| formula | symmetry | functional | result |
|---|---|---|---|
| Ba1 Np1 Rb2 S4 | P2/m, #10 | r2SCAN+rVV10 | volume magnetization μ0M 0.14 T |
| ordered La3Mg0.5Zn0.5 | I4/mmm, #139 | r²SCAN | Vzz at the Mg nucleus -0.46 ×10²¹ V/m²; magnesium electric field gradient (EFG) asymmetry parameter 0.00; size of the Mg NMR quadrupolar coupling CQ 2.20 MHz; highest nuclear quadrupole resonance frequency of magnesium 0.661 MHz; Vzz at the Zn nucleus -0.55 ×10²¹ V/m²; zinc electric field gradient (EFG) asymmetry parameter 0.00 |